Ga4As3P (P-43m, no. 215) by GGA-PBE → lattice constant a 5.687 Å
Zn2SnGeO6 (R3, no. 146) by GGA-PBE → bulk modulus 142 GPa